Within rev-vdW-DF2//r²SCAN+rVV10, the reaction [C2H3O2]* + Hf(NMe2)4 → NMe2* + [C2H3O2]Hf(NMe2)3* (Hf(NMe2)4 = tetrakis(dimethylamido)hafnium) at a full inhibitor layer of acetic acid (bound by AcOH + OH* → C2H3O2* + H2O; 5.7 per nm²) on native cobalt oxide, modelled as wurtzite CoO(0001) with 5.7 bridging OH/nm² (1.40 nm² surface unit cell) (remark: not checked against measurements; this method nearly closes the oxide's gap) is found to have a reaction energy with the products still adsorbed, referenced to the separated reactants of 0.25 eV. the reaction PtF6* + H* → PtF5* + HF* on Si-terminated PtSi(011) (axes b < a < c) was studied in r²SCAN+rVV10//rev-vdW-DF2 (remark: this method puts whole depositions too far uphill), where its reaction energy relative to isolated adsorbed species, without coadsorbate interactions equals -0.04 eV. Within RPBE//rev-vdW-DF2, the reaction Nb(N(CH3)2)5* → Nb(CH3NCH2)(N(CH3)2)4* + H* on Si-terminated NbSi2(10-12) (remark: this method puts whole depositions too far uphill) is found to have a reaction energy relative to isolated adsorbed species, without coadsorbate interactions of 0.17 eV. The reaction C3H7O* → C3H6 + O* + H* at a full inhibitor layer of isopropanol (bound by iPrOH → C3H7O* + ½ H2; 3.8 per nm²) on clean Ru(0001) surface (1.57 nm² surface unit cell) was studied in rev-vdW-DF2//r²SCAN+rVV10 (remark: r2SCAN+rVV10 missed its lab check on layers' densities and losses; other bonds change too; the products may lie far above their lowest places), where its ΔE_rxn to the adsorbed products equals 0.04 eV. Within rev-vdW-DF2, the reaction Mo(Cp)* → Mo(cyclo[CCHCHCHCH])* + H* on Si-terminated tetragonal MoSi2(112) (remark: this method puts whole depositions too far uphill) is found to have a reaction energy relative to isolated adsorbed species, without coadsorbate interactions of 0.13 eV. The reaction O-H* + Ru(chd)(CO)3 → O-Ru(CO)3(chd·H)* (Ru(chd)(CO)3 = tricarbonyl(1,3-cyclohexadiene)ruthenium) at a full inhibitor layer of acetic acid (bound by AcOH + OH* → C2H3O2* + H2O; 3.4 per nm²), less one molecule per cell, on amorphous SiO2 with 4.1 OH/nm² (1.45 nm² surface unit cell) was studied in HSE06-D3(BJ)//r²SCAN+rVV10 (remark: not checked against measurements; one patch of a glass that a learned potential made; the slab has a lower form), where its reaction energy with the products still adsorbed, referenced to the separated reactants equals 0.06 eV. The reaction [O]* + MoCp2H2 → H* + [O]MoH(C5H5)2 (MoCp2H2 = bis(cyclopentadienyl)dihydridomolybdenum) at a full inhibitor layer of acetic acid (bound by AcOH → C2H3O* + O* + ½ H2; 3.9 per nm²), less one molecule per cell, on bare Mo(110) (1.54 nm² cell) was studied in rev-vdW-DF2//r²SCAN+rVV10 (remark: not checked against measurements), where its ΔE_rxn (separated reactants → separated products) equals 2.39 eV. the bond-breaking step that turns adsorbed C2H6 into adsorbed C2H5 plus hydrogen adatom on Hf/N-terminated HfN(100) was studied in r²SCAN+rVV10//rev-vdW-DF2 (remark: not checked against measurements; the program warned about an electronic state), where its reaction energy relative to isolated adsorbed species, without coadsorbate interactions equals -0.48 eV. The etch step HF(g) → F (on 1 Hf) + H (on 1 O) (HF splitting its H-F bond, starting over Hf and O) on aminated monoclinic HfO2(001) with bridging NH2 and OH densities of 3.8 and 3.8 nm⁻² (surface unit cell of 1.06 nm²) was studied in RPBE//r²SCAN+rVV10 (remark: not checked against measurements; the surface is metastable, as it has a lower form), where its reaction energy relative to the separated reactants equals -0.64 eV and its reaction energy ΔE for the same dissociation step (most stable product found relative to the isolated reactants, possibly bonded differently than in the equation) equals -0.75 eV. Within rev-vdW-DF2, the loss of one Br ligand from Al(N(CH3)2)Br2* to form Al(N(CH3)2)Br* + Br* on γ-TiAl(110) (Al-terminated) (remark: this method puts whole depositions too far uphill) is found to have a reaction energy relative to isolated adsorbed species, without coadsorbate interactions of 0.10 eV. F–Si bond scission of SiF* to F* + Si* over Rh(211) was studied in rev-vdW-DF2 (remark: not checked against measurements), where its reaction energy relative to isolated adsorbed species, without coadsorbate interactions equals 1.01 eV. Within r²SCAN+rVV10, the reaction Ru(PhEt)(Et-chd) → Ru(Et-chd)* + PhEt* (Ru(PhEt)(Et-chd) = (1-ethyl-1,4-cyclohexadiene)(ethylbenzene)ruthenium) on clean Pt(111) surface (1.07 nm² surface unit cell) (remark: not checked against measurements; its electronic state is in doubt) is found to have a ΔE, separated reactants → adsorbed products, annealed surface of -3.89 eV. Within rev-vdW-DF2//r²SCAN+rVV10, the reaction AlMe3 → AlMe2* + Me* (AlMe3 = trimethylaluminium) at a full inhibitor layer of acetic acid (bound by AcOH → C2H3O2* + ½ H2; 6.7 per nm²), less one molecule per cell, on clean Cu(111) surface (1.48 nm² surface unit cell) (remark: not checked against measurements; the inhibitors move aside, over an unknown barrier) is found to have a reaction energy with the products still adsorbed, referenced to the separated reactants of -1.79 eV. Within RPBE//rev-vdW-DF2, the elementary step Al(CH3CH(CH2)CH3)3Cl* → Al(CH3CH(CH2)CH3)2Cl* + CH3CH(CH2)CH3* over the Al-terminated (110) surface of Al3Ti (remark: this method puts whole depositions too far uphill) is found to have a reaction energy relative to isolated adsorbed species, without coadsorbate interactions of -0.23 eV. Within RPBE//rev-vdW-DF2, the reaction Ti(CH3CH(CH3)O)4(NH3)* → Ti(CH3CH(CH3)O)4* + NH3* on N/Ti-terminated TiN(100) (remark: this method puts whole depositions too far uphill) is found to have a reaction energy relative to isolated adsorbed species, without coadsorbate interactions of -0.58 eV. the reaction HMe-amd* → Me-amd* + H* on Si-terminated NiSi2(111) (HMe-amd: N,N'-dimethylacetamidine, Me-amd: N,N'-dimethylacetamidinate) was studied in optB88-vdW//rev-vdW-DF2 (remark: not checked against measurements), where its reaction energy relative to isolated adsorbed species, without coadsorbate interactions equals -0.41 eV. Within HSE06-D3(BJ)//r²SCAN+rVV10, the reaction [C4H9S]* + TiCl4 → Cl* + [C4H9S]TiCl3 at a full inhibitor layer of butanethiol (bound by BuSH + OH* → C4H9S* + H2O; 2.7 per nm²), less one molecule per cell, on amorphous TiO2 with 4.1 OH/nm² (1.46 nm² surface unit cell) (remark: not checked against measurements; in the adsorbed product the ligand only bridges to the surface; one patch of a glass that a learned potential made) is found to have a reaction energy with the products still adsorbed, referenced to the separated reactants of -1.33 eV. The reaction N-H* + Ta(NtBu)(NMe2)3 → N-Ta(NHtBu)(NMe2)3* (Ta(NtBu)(NMe2)3 = (tert-butylimido)tris(dimethylamido)tantalum) on amorphous Si3N4 with 4.3×10¹⁴ cm⁻² NH2 and 4.3×10¹⁴ cm⁻² NH (1.16 nm² surface unit cell) was studied in HSE06-D3(BJ)//r²SCAN+rVV10 (remark: not checked against measurements; its edge-sharing tetrahedra may be unusually reactive; one patch of a glass that a learned potential made; the slab has a lower form), where its reaction energy with the products still adsorbed, referenced to the separated reactants equals -1.50 eV. The reaction HfCl4 → HfCl3* + Cl* at a full inhibitor layer of ethanethiol (bound by EtSH → C2H5S* + ½ H2; 6.1 per nm²), less one molecule per cell, on clean W(110) surface (1.48 nm² surface unit cell) was studied in optB88-vdW//r²SCAN+rVV10 (remark: not checked against measurements), where its reaction energy with the products still adsorbed, referenced to the separated reactants equals -1.17 eV. the reaction TiCpCl3* + SiH3* → TiCpCl2* + SiH3Cl* on Si-terminated TiSi(210) (axes b < c < a) was studied in RPBE//rev-vdW-DF2 (remark: this method puts whole depositions too far uphill), where its reaction energy relative to isolated adsorbed species, without coadsorbate interactions equals -0.24 eV. the bond-breaking step that turns adsorbed SiH3I into adsorbed SiH2I plus hydrogen adatom on Ni/Si-terminated NiSi(111) was studied in rev-vdW-DF2 (remark: not checked against measurements), where its reaction energy relative to isolated adsorbed species, without coadsorbate interactions equals -1.25 eV. The etch step H(g) → H (on its neighbour Si), with the surface's Ge-Si parted (the first reaction of H• near the Ge-Si dimer bond of (*Si)2(*SiF)GeF) on F-terminated Si0.5Ge0.5(100)-(2×1) surface with one F per dimer atom (starting geometry around one Si atom: Si-F bond of 1.59 Å, Si-Ge bonds of 2.38, 2.39 and 2.46 Å, in a cell of 1.22 nm²) was studied in rev-vdW-DF2//r²SCAN+rVV10 (remark: not checked against measurements; its electronic state is in doubt; one random arrangement of the alloy), where its reaction energy relative to the separated reactants equals -1.52 eV. The reaction [C2H5O]* + MoF6 → F* + [C2H5O]MoF5 at a full inhibitor layer of ethanol (bound by EtOH + OH* → C2H5O* + H2O; 5.4 per nm²), less one molecule per cell, on amorphous Al2O3 with 7.2 OH per nm² (1.11 nm² cell) was studied in optB88-vdW//r²SCAN+rVV10 (remark: not checked against measurements; one patch of a glass that a learned potential made; the slab has a lower form), where its reaction energy with the products still adsorbed, referenced to the separated reactants equals -1.80 eV and its ΔE_rxn (separated reactants → separated products) equals -0.76 eV. Within r²SCAN+rVV10//rev-vdW-DF2, the reaction RuH(PF3)4* → RuH(PF3)3* + PF3* on Ru/Si-terminated CsCl-type RuSi(110) (remark: this method puts whole depositions too far uphill) is found to have a reaction energy relative to isolated adsorbed species, without coadsorbate interactions of -2.46 eV. Within rev-vdW-DF2//r²SCAN+rVV10, the reaction Cl* + H* → HCl(g) (recombinative desorption) at the two atoms of one dimer (Si-Cl and Ge-H) on H-terminated Si0.75Ge0.25(001)-(2×1) apart from the reaction site, pseudomorphically strained to Si (−1.0%) (surface cell area 2.36 nm²) (remark: not checked against measurements; one random arrangement of the alloy) is found to have an energy change of reaction, final state = separated products of 2.32 eV. The reaction EtOH → OEt* + H* (by O-H scission; EtOH = ethanol) on a-MoO3 surface (4.1 OH nm⁻²) representing the native oxide of molybdenum (1.46 nm² surface unit cell) was studied in optB88-vdW//r²SCAN+rVV10 (remark: not checked against measurements; one patch of a glass that a learned potential made), where its reaction energy with the products still adsorbed, referenced to the separated reactants equals -0.83 eV. The etch step (*Si)SiF3 + HF(g) + NH3(g) → *SiH + NH3(g) + SiF4(g) (HF breaking the last Si-Si back bond, with NH3 as the proton's relay; once the site has reacted with 2 HF) on H-covered Si(110) with one adatom bound to each topmost Si (1.25 nm² supercell) was studied in r²SCAN+rVV10 (remark: not checked against measurements; may include the relief of strain in an etched pit), where its ΔE (separated reactants → separated products) equals -2.60 eV, its ΔE_rxn from isolated reactants to adsorbed products (before desorption) equals -3.00 eV and its desorption energy E_des of both gas-phase products equals 0.41 eV. Within r²SCAN+rVV10//rev-vdW-DF2, the bond-breaking step that turns adsorbed CoH(PF3)3 into adsorbed Co(PF3)3 plus hydrogen adatom on Co/Si-terminated CoSi(100) (remark: this method puts whole depositions too far uphill; the energy of spin polarization is rev-vdW-DF2's; the slab's lower magnetic state isn't used) is found to have a reaction energy relative to isolated adsorbed species, without coadsorbate interactions of -0.09 eV. Within rev-vdW-DF2, the reaction Ta((CH3)3CNH2)N* → TaN* + (CH3)3CNH2* on N-terminated ε-TaN(10-11) (remark: this method puts whole depositions too far uphill) is found to have a reaction energy relative to isolated adsorbed species, without coadsorbate interactions of -0.17 eV. Within r²SCAN+rVV10, the etch step *OH + *OH → *O + H2O(g) (H2O forming from OH and a neighbouring OH; once the site has reacted with 2 HBr) on pristine tetragonal SrTiO3(001) with TiO2 termination (surface unit cell of 1.21 nm²) (remark: not checked against measurements; other bonds change too; the initial surface may have a lower form) is found to have a ΔEr to the separated products at the best site found of 1.55 eV. AlF2_ads → AlF_ads + F_ads on aluminum-terminated RuAl(100) was studied in RPBE//rev-vdW-DF2 (remark: this method puts whole depositions too far uphill), where its reaction energy relative to isolated adsorbed species, without coadsorbate interactions equals 0.26 eV. the reaction CN* → C* + N* on Si-terminated CoSi2(111) precovered with 16.1 Si per nm² (1.12 nm² surface supercell) was studied in rev-vdW-DF2 (remark: not checked against measurements; the surface itself rearranges; the products may have a lower form, or attract), where its reaction energy relative to isolated adsorbed species, without coadsorbate interactions equals 1.18 eV.